Computed values

compound, symmetry, system, observed, functional, result
GaScO3, #185, -, -, HSE06, calculated min. direct gap 5.11 eV
rocksalt SrO, -, -, -, AFQMC on cohesion (against r2SCAN+rVV10), auxiliary-field quantum Monte Carlo correction to the cohesive energy -0.23 eV/atom
AgHg2AlS4, I-42m, -, -, r²SCAN, E_f -0.55 eV/atom
α-Na3PS4, -, -, "Na3PS4 (cubic, I-43m): density 2.2 g/cm³ (approximate value)", r2SCAN+rVV10, crystal density 2.29 g/cm³; decomposition energy ΔE_d (compound minus competing phases) -50 meV atom⁻¹; E_coh 3.47 eV/atom
ScLi4F7, #216, (100) face, -, r²SCAN, surface energy 0.65 J/m^2
ZrPt8, I4/mmm, temperature: 300, -, r²SCAN, "four-phonon scattering rate of heat-carrying phonons normalized to their total rate at room temperature (Boltzmann equation, r2SCAN functional) 7.6 %; Λ at κ_cum/κ_L = 0.5 (r2SCAN phonon BTE, 300 K) 11.2 nm"
Ti4As3, #220, (110) face, -, r²SCAN, surface energy 1.53 J/m^2
NbBO4, #141, (112) face, -, r²SCAN, surface energy 0.97 J/m^2